Calculated properties

We ran r²SCAN+rVV10 on the reaction Mo(CO)6 → Mo(CO)5* + CO at a full inhibitor layer of CF3COOH (bound by CF3COOH + OH* → C2O2F3* + H2O; 3.4 per nm²) on amorphous SiO2 with 4.1 OH per 100 Å² of surface (lateral cell area: 1.45 nm²) (remark: an unconfirmed saddle; one patch of a glass that a learned potential made; the slab has a lower form) and found that its reacting Mo-O distance at the transition state is 3.06 Å and its reacting Mo-C distance at the transition state is 3.63 Å.
We ran r²SCAN+rVV10 on the reaction [C5H7O2]* + MoO2Cl2 → Cl* + [C5H7O2]MoO2Cl* at a full inhibitor layer of acetylacetone (enol) (bound by Hacac → C5H7O2* + ½ H2; 3.3 per nm²) on clean Mo(110) (lateral cell area: 1.54 nm²) (remark: an unconfirmed saddle) and found that its reacting Mo-O distance at the transition state (shorter of two) is 2.78 Å, its reacting Mo-O distance at the transition state (longer of two) is 3.12 Å, its reacting Mo-Cl distance at the transition state (shorter of two) is 2.44 Å and its reacting Mo-Cl distance at the transition state (longer of two) is 2.50 Å.
When the reaction [C2H3O2]* + MoOF4 → F* + [C2H3O2]MoOF3 at a full inhibitor layer of acetic acid (bound by AcOH + NH2* → C2H3O2* + NH3; 4.3 per nm²) on amorphous Si3N4, surface groups: 4.3 NH2/nm² + 4.3 NH/nm² (lateral cell area: 1.16 nm²) is calculated with r²SCAN+rVV10 (remark: an unconfirmed saddle; one patch of a glass that a learned potential made; the slab has a lower form), the reacting Mo-O distance at the transition state is 2.04 Å, the reacting F-Si distance at the transition state is 1.74 Å, the reacting Mo-F distance at the transition state is 2.89 Å and the reacting O-Si distance at the transition state is 3.10 Å.
When the reaction MoO2Cl2 → MoOCl2* + O* at a full inhibitor layer of butylphosphonic acid (bound by BuPO3H2 → PC4H10O3* + ½ H2; 5.4 per nm²) on bare W(110) (1.48 nm² cell) is calculated with r²SCAN+rVV10 (remark: other bonds change too; the inhibitors move aside, over an unknown barrier), the reacting Mo-O distance at the transition state is 2.34 Å, the reacting Mo-W distance at the transition state is 2.92 Å and the reacting O-W distance at the transition state is 1.98 Å.
When the reaction [C2H3O2]* + MoCp2H2 → H* + [C2H3O2]MoH(C5H5)2* (MoCp2H2 = bis(cyclopentadienyl)dihydridomolybdenum) at a full inhibitor layer of acetic acid (bound by AcOH + OH* → C2H3O2* + H2O; 5.4 per nm²) on amorphous Al2O3 with 7.2 OH per 100 Å² of surface (lateral cell area: 1.11 nm²) is calculated with r²SCAN+rVV10 (remark: an unconfirmed saddle; one patch of a glass that a learned potential made; other bonds change too; the reference layer relaxed to a lower form; the slab has a lower form), the reacting Mo-O distance at the transition state is 3.05 Å, the reacting H-Al distance at the transition state is 1.73 Å, the reacting Mo-H distance at the transition state is 2.45 Å and the reacting O-Al distance at the transition state is 3.78 Å.
We ran r²SCAN+rVV10 on the reaction [C2H3O2]* + Mo(MeCp)(CO)2(NO) → [C2H3O2]Mo(MeCp)(CO)(NO)* + CO (Mo(MeCp)(CO)2(NO) = dicarbonyl(methylcyclopentadienyl)(nitrosyl)molybdenum) at a full inhibitor layer of acetic acid (bound by AcOH → C2H3O2* + ½ H2; 5.6 per nm²) on clean TiN(100) surface (lateral cell area: 1.78 nm²) (remark: an unconfirmed saddle; other bonds change too) and found that its reacting Mo-O distance at the transition state is 2.17 Å and its reacting Mo-C distance at the transition state is 2.58 Å.